Simulation summary

At the r2SCAN+U level, orthorhombic Ag1 Au1 Ni1 O4 (Imma) shows a gold electric field gradient (Vzz) of -12.8 ×10²¹ V/m², an Au quadrupolar asymmetry parameter ηQ of 0.75, an abs(CQ) for Au of 169 MHz and a frequency of the uppermost Au NQR line of 91.9 MHz. At the hybrid DFT (HSE06) level, a Cu-on-Te antisite defect (Cu_Te) in monoclinic Cu10 S13 Te4 (Cm) (site 2a: 0.21 0 0.53) (remark: further charges may be stable) shows a transition level ε(-/2-) measured from the VBM of 1.06 eV and a transition level ε(-/2-) measured down from the CBM of 0.19 eV.